Compound, Space group, System, Functional, Remark, Energy relative to the Pm ordering with 44% unlike pairs [meV per atom]
Ge4SSe2Te, "Pm, #6", Pm order with 22% unlike pairs, r2SCAN, doubtful: it includes the strain energy of another functional's geometry, -0.600